Task: estimate the r²SCAN result for TiWCu (P4/nmm) (+3.6% biaxial strain in the (110) plane).
Answer: strain normal to the (110) plane -2.744 %

Q: What does r²SCAN give for Y2CuZnAs2O2 (P-4m2) (+0.8% biaxial strain in the (110) plane)?
A: The strain normal to the (110) plane is -0.522 %.

Task: estimate the r²SCAN result for chalcopyrite MgSiAs2 (I-42d) (-1% biaxial strain in the (110) plane).
Answer: strain normal to the (110) plane 0.854 %

Task: estimate the r²SCAN result for tetragonal Ga<sub>2</sub>At<sub>3</sub> (I4<sub>1</sub>/amd, No. 141) (+0.75% (110) biaxial strain).
Answer: strain normal to the (110) plane -0.721 %